1. NiAs-type TiAs (space group P63/mmc), started as NiAs type: r2SCAN volume per atom 18 Å^3/atom
2. ordered Hf0.75Ti0.25O2 (space group No. 121): PBEsol density 9.237 g/cm^3, mean nearest-neighbor separation 1.970 angstrom, unit-cell parameter a 4.985 angstrom, lattice parameter c 10.29 angstrom, mean distance between the titanium site and the 4 closest atoms 1.855 angstrom
3. platinum palladium silicide (Pt3PdSi4) (space group No. 6), +1.2% isotropic strain within the (100) plane: PBEsol volume per atom 15 Å^3/atom
4. MoSi3C4 (space group P3m1): WC density of states N(E) averaged over approximately EF ± 0.2 eV 0.241 states/eV per atom
5. silver bismuth oxide (AgBiO2) (space group No. 12): r2SCAN (remark: doubtful: it includes the strain energy of another functional's geometry) ΔEf -0.8 eV per atom
6. CsCl-type AuMg, +3.6% [001] uniaxial strain: revPBE density of states N(E) averaged over approximately EF ± 0.2 eV 0.292 states/eV per atom, mean magnitude of the group velocity on the Fermi surface 13.26 10⁵ m/s, longitudinal stress in uniaxial tension (+) or compression (−) 1.478 GPa
7. Ba2AlTaO6 (space group P4/mmm), +1% biaxial strain in the (100) plane: PBEsol lattice parameter c 8.077 angstrom, density 7.417 g/cm^3, mean nearest-neighbor separation 2.133 angstrom, minimum first-shell coordination distance d_min of Ta 1.980 angstrom, first-shell Ta bond distance (max.) 2.019 angstrom, strain perpendicular to the (100) plane -0.612 %
8. CsPbBr2I (space group Imma), Imma order: PBEsol ΔEf -1.3 eV per atom